When the zirconium nickel germanide ZrNi4Ge2 (space group P42/mnm, #136) is calculated with r2SCAN meta-GGA, the lightness in the CIE L*a*b* color space is 77, the a* value is 2, the CIE b* is 7 and the CIELAB chroma C* is 7.
We ran r2SCAN+rVV10 on BaTm2S4 (space group Pnma) (remark: 4f levels left out) and found that its rate of change of the band gap with pressure is -38.6 meV/GPa, its theoretical V(dE_g/dV) is 2.72 eV, its theoretical rate of change of the minimum vertical gap with the natural logarithm of volume is 2.72 eV and its inverse volume compressibility is 70.5 GPa.